First-principles data

HfTiVN3 [C2/m]; LDA (VWN); computed bandgap: 0.00 eV